DFT results

Ca2Sn4Se3S3 (P2/c), m/n superlattice, m = 2, n = 2
functional: HLE17
reciprocal of the direction-averaged inverse hole effective mass: 0.271 m0

CoPdMnNi intermetallic (P3m1), m/n superlattice, m = 3, n = 3
functional: SevenNet-l3i5 (machine-learned potential)
Hill-averaged shear modulus GH: 73.73 GPa
E_VRH: 201.4 GPa
VRH Poisson's ratio: 0.365
longitudinal wave speed cL in a polycrystal: 6.048 km s⁻¹
polycrystalline shear wave velocity: 2.784 km s⁻¹
Debye temperature ΘD from the average sound velocity: 405.9 K

Nb4Pt intermetallic (R-3m)
functional: DFT (r2SCAN)
E_f: -0.23 eV per atom

Ta5V5Ru2 (Pmmm), 1 + 1 superlattice
functional: HISS
electronic density of states near the Fermi level (within about 0.4 eV): 0.589 states/eV per atom